beta-brass (CuZn) [Pm-3m], r2SCAN-relaxed structure / r²SCAN / average Fermi velocity: 14.2 ×10⁵ m/s
RuSb [Pnma], r²SCAN geometry, b < a < c setting / GGA-PBEsol / average Fermi velocity: 3.32 ×10⁵ m/s
AuSi$_{3}$Sr [I4mm], r2SCAN-relaxed structure / HSE06 / average Fermi velocity: 10.8 ×10⁵ m/s
L12 LaSn3 [Pm-3m], r2SCAN structure / r2SCAN with spin–orbit coupling / average Fermi velocity: 9.46 ×10⁵ m/s
LuPtSi [Pnma], r²SCAN geometry, b < a < c setting / r²SCAN / average Fermi velocity: 6.27 ×10⁵ m/s
BaCu6As2 [P4/mmm], r2SCAN structure / GGA-PBEsol / average Fermi velocity: 6.54 ×10⁵ m/s
A7 P [R-3m], r2SCAN structure / r²SCAN (remark: without dispersion, so weakly bound layers or chains may lie too far apart) / average Fermi velocity: 7.83 ×10⁵ m/s
YRu3B2 [P6/mmm], r2SCAN structure / LAK / average Fermi velocity: 4.46 ×10⁵ m/s
GaHf$_{5}$Sn$_{3}$ [P6$_{3}$/mcm], r2SCAN-relaxed structure / HSE06 / average Fermi velocity: 4.79 ×10⁵ m/s
Au3In2 [P-3m1], r2SCAN structure / GGA-PBEsol (remark: the lattice has imaginary phonons at 295 K in one or more functionals) / average Fermi velocity: 11.7 ×10⁵ m/s
Pt5SnP [P4/mmm], r2SCAN structure / LAK (remark: the lattice has imaginary phonons at 295 K in one or more functionals) / average Fermi velocity: 6.26 ×10⁵ m/s
AgAlLi$_{2}$ [F-43m], r2SCAN-relaxed structure / LAK / average Fermi velocity: 11.2 ×10⁵ m/s
Al$_{3}$C$_{5}$Zr$_{3}$ [P6$_{3}$/mmc], r2SCAN-relaxed structure / r2SCAN with spin–orbit coupling / average Fermi velocity: 8.12 ×10⁵ m/s
antiperovskite CSc$_{3}$Tl, r2SCAN-relaxed structure / LAK (remark: its Fermi surface is small, so slight doping could change this greatly) / average Fermi velocity: 2.50 ×10⁵ m/s
AsPt$_{5}$Zn [P4/mmm], r2SCAN-relaxed structure / r²SCAN / average Fermi velocity: 5.64 ×10⁵ m/s
D022 NbPd3 [I4/mmm], r2SCAN structure / r²SCAN / average Fermi velocity: 5.59 ×10⁵ m/s
ScGe2 [Cmcm], r2SCAN structure, axes c < a < b / HSE06 / average Fermi velocity: 9.44 ×10⁵ m/s
A15 GeMo$_{3}$, r2SCAN-relaxed structure / GGA-PBEsol / average Fermi velocity: 6.12 ×10⁵ m/s
CuPSr [P6$_{3}$/mmc], r2SCAN-relaxed structure / r2SCAN with spin–orbit coupling (remark: its Fermi surface is small, so slight doping could change this greatly; it has a gap, or nearly one, in some functional, so may be no metal) / average Fermi velocity: 2.89 ×10⁵ m/s
Lu$_{5}$Si$_{3}$ [P6$_{3}$/mcm], r2SCAN-relaxed structure / r2SCAN with spin–orbit coupling / average Fermi velocity: 3.10 ×10⁵ m/s
Ga$_{3}$RuY [Pm-3m], r2SCAN-relaxed structure / GGA-PBEsol / average Fermi velocity: 4.78 ×10⁵ m/s
PdSiY [Pmmn], after r2SCAN structural relaxation, unit cell with a < c < b / GGA-PBEsol / average Fermi velocity: 4.72 ×10⁵ m/s
BaGaGe [P6$_{3}$/mmc], r2SCAN-relaxed structure / r²SCAN / average Fermi velocity: 4.92 ×10⁵ m/s
Bi$_{3}$In$_{4}$Pb [I4/mcm], r2SCAN-relaxed structure / HSE06 (remark: without dispersion, so weakly bound layers or chains may lie too far apart) / average Fermi velocity: 7.50 ×10⁵ m/s